Calculated properties

r²SCANh predicts that rhombohedral LaAgO₂ (#166) has a magnetization M of 0.0 μ_B/atom.
r2SCAN predicts that orthorhombic Fe₈Ga₃Al (#44) has a magnetization M of 1.7 μ_B/atom.
PBE gives Pt5Al2Si (Pbam) a magnetization M of 0.0 μ_B/atom.
PBE predicts that monoclinic CaAlF₅ (#8) has a magnetization M of 0.0 μ_B/atom.
r2SCAN gives tetragonal spinel Mn₂FeO₄ a magnetization M of 0.6 μ_B/atom. Experimentally, Mn2FeO4 (spinel) has a saturation moment per atom of 0.221 μB.
rev-vdW-DF2 gives tetragonal MgGa₂Se₄ (#82) a magnetization M of 0.0 μ_B/atom.
r2SCAN predicts that tetragonal EuNi₂Sb₂ (#139) has a magnetization M of 0.0 μ_B/atom.
r2SCAN predicts that orthorhombic GdNiB₄ (#65) has a magnetization M of 1.2 μ_B/atom.
r²SCAN+rVV10 predicts that tetragonal Cs₂BrCl (#123) has a magnetization M of 0.0 μ_B/atom.
PBEsol gives monoclinic Ir₂O₂(BO₃) (#15) a magnetization M of 0.0 μ_B/atom.
PBE predicts that Th3MnAl3Ge2 (P-62m) has a magnetization M of 0.0 μ_B/atom.
PBE gives Eu2SiS4 (P21) a magnetization M of 2.0 μ_B/atom.
r²SCAN+U gives CaMn4Au3O12 (Im-3) a magnetization M of 0.8 μ_B/atom.
PBE gives orthorhombic Cu₄FeS₅ (#44) a magnetization M of 0.0 μ_B/atom.
r²SCAN+U predicts that Ca2CoAlO5 (P1) has a magnetization M of 0.0 μ_B/atom.
r²SCAN0 predicts that LiCl (P63mc) has a magnetization M of 0.0 μ_B/atom.
PBE gives monoclinic K₄As₂O₇ (#12) a magnetization M of 0.0 μ_B/atom.
r2SCAN predicts that orthorhombic Sc₇ZrTi (#40) (remark: the magnetic order is undecided) has a magnetization M of 0.3 μ_B/atom.
PBE gives triclinic CaLu₂SnO₆ (#2) a magnetization M of 0.0 μ_B/atom.
r²SCAN+rVV10 gives VSBr (Pmmn) a magnetization M of 0.7 μ_B/atom.
PBE+D3 gives monoclinic P₃N₃Br₁₀ (#8) a magnetization M of 0.0 μ_B/atom.
r2SCAN predicts that orthorhombic Y₂CoN₃ (#71) (remark: the magnetic order is undecided) has a magnetization M of 0.3 μ_B/atom.
r²SCAN+rVV10 gives monoclinic K₂Mo₅O₁₅ (#11) a magnetization M of 0.0 μ_B/atom.
r²SCAN+D4 predicts that monoclinic C₇N₂S₂F₅ (#15) has a magnetization M of 0.0 μ_B/atom.
r2SCAN gives triclinic Li₂GeO₃ (#2) a magnetization M of 0.0 μ_B/atom.
r2SCAN gives tetragonal Ti₄Mo₂IrCu (#123) a magnetization M of 0.0 μ_B/atom.
r²SCAN+D4 predicts that AgBiS2 (Pnma) has a magnetization M of 0.0 μ_B/atom.
r²SCAN+U gives rhombohedral BaNiF₆ (#166) a magnetization M of 0.0 μ_B/atom.
PBE predicts that monoclinic Cs₂In₃I₁₁ (#5) has a magnetization M of 0.0 μ_B/atom.
r2SCAN predicts that tetragonal BaPdF₄ (#131) has a magnetization M of 0.0 μ_B/atom.
r²SCAN+rVV10 gives AlPO4 (Cmcm) a magnetization M of 0.0 μ_B/atom.
r2SCAN predicts that orthorhombic YZrPS₂ (#70) has a magnetization M of 0.0 μ_B/atom.